Computed values

AlRu2O6 (P321) by DFT (r2SCAN) → Al 3p orbital occupancy per atom 0.6, centroid of the occupied Al 3p PDOS (EF = 0) -5.78 eV, Ru 4d orbital occupancy per atom 5.8, centroid of the occupied Ru 4d PDOS (EF = 0) -4.02 eV, O 2p orbital occupancy per atom 4.9, centroid of the occupied O 2p PDOS (EF = 0) -4.46 eV
Cs2Pt(SeO3)2 (C2/m) by DFT (r2SCAN) → O 2p orbital occupancy per atom 4.8, occupied O 2p band center relative to the valence band maximum -3.84 eV
Sr2Si5N8 (Pmn2_1) by DFT (r2SCAN) → Si 3p orbital occupancy per atom 1.2, occupied Si 3p band center relative to the valence band maximum -5.15 eV, N 2p orbital occupancy per atom 4.6, occupied N 2p band center relative to the valence band maximum -3.43 eV
Mg3Ir2CuIn3 (P-62m) by DFT (r2SCAN) → In 5p orbital occupancy per atom 2.6, centroid of the occupied In 5p PDOS (EF = 0) -3.53 eV
Na2LaCeSn2 (P-6m2) by DFT (r2SCAN) → La 5d orbital occupancy per atom 2.2, centroid of the occupied La 5d PDOS (EF = 0) -1.65 eV, La 4f orbital occupancy per atom 0.1, centroid of the occupied La 4f PDOS (EF = 0) -1.06 eV, Ce 5d orbital occupancy per atom 2.1, centroid of the occupied Ce 5d PDOS (EF = 0) -1.58 eV
Rh6Zn5Sn (Cmmm) by DFT (r2SCAN) → Rh 4d orbital occupancy per atom 8.7, centroid of the occupied Rh 4d PDOS (EF = 0) -2.12 eV, Zn 3d orbital occupancy per atom 10, centroid of the occupied Zn 3d PDOS (EF = 0) -6.84 eV, Sn 5s orbital occupancy per atom 1.3, centroid of the occupied Sn 5s PDOS (EF = 0) -8.54 eV
ErCuW2O8 (P-1) by DFT (r2SCAN) → O 2p orbital occupancy per atom 4.9, occupied O 2p band center relative to the valence band maximum -4.94 eV
Zr2AuAl2 (C2/m) by DFT (r2SCAN) → Zr 4d orbital occupancy per atom 3.0, centroid of the occupied Zr 4d PDOS (EF = 0) -1.59 eV, Au 5d orbital occupancy per atom 9.5, centroid of the occupied Au 5d PDOS (EF = 0) -5.67 eV, Al 3p orbital occupancy per atom 2.5, centroid of the occupied Al 3p PDOS (EF = 0) -2.61 eV
IrPt3 (P4/nmm) by DFT (r2SCAN) → Ir 5d orbital occupancy per atom 7.8, centroid of the occupied Ir 5d PDOS (EF = 0) -3.96 eV, Pt 5d orbital occupancy per atom 8.9, centroid of the occupied Pt 5d PDOS (EF = 0) -3.51 eV
La2CoGeO6 (R-3) by r²SCAN+U → La 5d orbital occupancy per atom 1.1, occupied La 5d band center relative to the valence band maximum -3.22 eV, La 4f orbital occupancy per atom 0.2, occupied La 4f band center relative to the valence band maximum -2.37 eV, Co 3d orbital occupancy per atom 7.2, occupied Co 3d band center relative to the valence band maximum -2.53 eV
Li2UNpN4 (I-4m2) by DFT (r2SCAN) → U 6d orbital occupancy per atom 2.0, occupied U 6d band center relative to the valence band maximum -3.89 eV, U 5f orbital occupancy per atom 2.6, occupied U 5f band center relative to the valence band maximum -2.20 eV, Np 6d orbital occupancy per atom 1.9, occupied Np 6d band center relative to the valence band maximum -3.61 eV
Tl2AcPu3O12 (C2/m) by r²SCAN+U → Ac 5f orbital occupancy per atom 0.4, occupied Ac 5f band center relative to the valence band maximum -2.20 eV, Pu 6d orbital occupancy per atom 1.6, occupied Pu 6d band center relative to the valence band maximum -3.59 eV, Pu 5f orbital occupancy per atom 4.7, occupied Pu 5f band center relative to the valence band maximum -2.04 eV
SrNi4P2 (Cmmm) by DFT (r2SCAN) → Ni 3d orbital occupancy per atom 8.9, centroid of the occupied Ni 3d PDOS (EF = 0) -2.03 eV, P 3p orbital occupancy per atom 4.1, centroid of the occupied P 3p PDOS (EF = 0) -4.44 eV
TiV2Rh5 (Pbam) by DFT (r2SCAN) → Ti 3d orbital occupancy per atom 2.7, centroid of the occupied Ti 3d PDOS (EF = 0) -2.98 eV, V 3d orbital occupancy per atom 3.7, centroid of the occupied V 3d PDOS (EF = 0) -2.40 eV, Rh 4d orbital occupancy per atom 8.3, centroid of the occupied Rh 4d PDOS (EF = 0) -3.22 eV
Ba4SrAu4 (C2/m) by DFT (r2SCAN) → Ba 5p orbital occupancy per atom 6.0, centroid of the occupied Ba 5p PDOS (EF = 0) -14.41 eV, Au 5d orbital occupancy per atom 9.9, centroid of the occupied Au 5d PDOS (EF = 0) -4.77 eV
C30H26CuN4O4 (P-1) by r²SCAN+rVV10 → N 2p orbital occupancy per atom 3.7, occupied N 2p band center relative to the valence band maximum -5.83 eV, H 1s orbital occupancy per atom 0.7, occupied H 1s band center relative to the valence band maximum -6.00 eV, Cu 3d orbital occupancy per atom 9.3, occupied Cu 3d band center relative to the valence band maximum -2.14 eV